Calculated properties

- amorphous InGaZnO4 (a-InGaZnO4), O atom (bonded to 1 In, 1 Ga and 1 Zn; 3.23 Å from the defect) at interstitial H (charge +1; as a hydroxyl; nearest metals Ga at 2.5 Å, Zn at 2.5 Å, Zn at 2.7 Å, Ga at 2.8 Å and Ga at 3.0 Å): r2SCAN meta-GGA (remark: not checked against measurements; a learned potential made the glass; includes a lasting rearrangement of the glass; without the cell's charged background, about 0.2 eV higher per unit of positive charge; with the core hole its sign may differ) ΔEB(O 1s, initial state) with respect to the pristine-film O average -0.29 eV, initial-state contribution to the O 1s binding energy shift, referenced to the same atom with no defect present -0.01 eV